Simulation summary

bare NiAl(110), surface Al atom (bonded to 6 Ni and 3 Al, and to Cl of the adsorbate; 0.2 Å above the adsorbate-free surface's top heavy atom; one of 4 alike) beside reacted SnCl4 (split into Cl3Sn (on Al and Ni) and Cl (on Al and Ni)), coverage 1.08 per nm² by r2SCAN+rVV10 (remark: other products may be lower) → minimum bond distance r_min(Al–Ni) 2.48 Å, longest Al-Ni bond distance 2.67 Å, min. Al-Al bond distance 2.86 Å, d_max(Al–Al) 3.01 Å, distance from surface Al to the bonded Cl atom of the adsorbate 2.27 Å